Computed values

bixbyite In2O3 (Ia-3), Te on O's site, net spin 1 μB at charge +3 and 0 μB at charge +2, in a metastable form at charge +3; DFT-r2SCAN (remark: it has rearranged away from the named sites; one charge is never the lowest (negative U)); generalized coordinate change ΔQ, charge states +3/+2 8.49 amu^½ Å; max. atomic displacement, +3/+2 0.56 Å
3C-silicon carbide (F4̄3m), substitutional Cu impurity at the Si site, spin magnetic moments of 2 and 3 μB in charge states +1 and 0, respectively; HISS (remark: the spin is unsure); generalized coordinate change ΔQ, charge states +1/0 0.68 amu^½ Å; max. atomic displacement, +1/0 0.05 Å
ZnO (zinc oxide), substitutional Ru impurity at the Zn site, net magnetization 0 μB (q = +2), 1 μB (q = +1), metastable geometry for q = +1; DD-r²SCAN; generalized coordinate change ΔQ, charge states +2/+1 2.38 amu^½ Å; max. atomic displacement, +2/+1 0.20 Å
baddeleyite-type hafnium oxide, O self-interstitial neighboring a H interstitial, spin magnetic moments of 1 and 0 μB in charge states 0 and -1, respectively; DFT-HSE06 (remark: one charge is never the lowest (negative U)); generalized coordinate change ΔQ, charge states 0/-1 3.55 amu^½ Å; max. atomic displacement, 0/-1 0.21 Å
alpha-alumina, Cu interstitial, spin magnetic moments of 2 and 1 μB in charge states +3 and +2, respectively; DFT-r2SCAN; generalized coordinate change ΔQ, charge states +3/+2 1.21 amu^½ Å; max. atomic displacement, +3/+2 0.12 Å
diamond (carbon), H interstitial neighboring a substitutional N atom, spin magnetic moments of 1 and 0 μB in charge states +1 and 0, respectively; DFT-r2SCAN; generalized coordinate change ΔQ, charge states +1/0 0.59 amu^½ Å; max. atomic displacement, +1/0 0.12 Å
Si (silicon), Mn interstitial neighboring a substitutional Au atom, spin magnetic moments of 3 and 4 μB in charge states +1 and 0, respectively; DD-r²SCAN (remark: may be a broken-symmetry spin state); generalized coordinate change ΔQ, charge states +1/0 1.54 amu^½ Å; max. atomic displacement, +1/0 0.08 Å
zinc-blende GaP (F-43m), vacancy of P, net spin 1 μB at charge -2 and 0 μB at charge -3; DFT-r2SCAN (remark: one charge is never the lowest (negative U); the same atoms are lower as another defect); generalized coordinate change ΔQ, charge states -2/-3 4.59 amu^½ Å; max. atomic displacement, -2/-3 0.27 Å
HfZrO₄ (HZO) (Pc), substitutional Sb impurity at the Hf site, spin magnetic moments of 1 and 0 μB in charge states -4 and -5, respectively; DD-r²SCAN (remark: one charge is never the lowest (negative U); the same atoms are lower as another defect; an unsure charge correction); generalized coordinate change ΔQ, charge states -4/-5 5.19 amu^½ Å; max. atomic displacement, -4/-5 0.53 Å
ZrSiO₄ (zirconium silicate) (I4₁/amd), H interstitial, spin magnetic moments of 0 and 1 μB in charge states +1 and 0, respectively; DD-r²SCAN (remark: one charge is never the lowest (negative U)); generalized coordinate change ΔQ, charge states +1/0 1.42 amu^½ Å; max. atomic displacement, +1/0 0.10 Å
GaN (gallium nitride), H interstitial neighboring a F interstitial, spin magnetic moments of 0 and 1 μB in charge states +2 and +1, respectively; DFT-r2SCAN (remark: the same atoms are lower as another defect; it has rearranged away from the named sites); generalized coordinate change ΔQ, charge states +2/+1 7.96 amu^½ Å; max. atomic displacement, +2/+1 1.01 Å
interstitial-type O defect near the boundary of non-crystalline Al₂O₃ on non-crystalline In₃GaZn₂O₈, 0.3 Å from interface 1 on the a-Al₂O₃ side, q = 0: 3 Al neighbours, q = -2: 3 Al + 1 In neighbours; DFT-HSE06 (remark: one site in one model; the defect moves or rebonds away from this site; this method missed its lab check; includes rebonding); offset ΔQ of the potential energy minima in the configuration coordinate diagram, 0/-2 17.7 amu^½ Å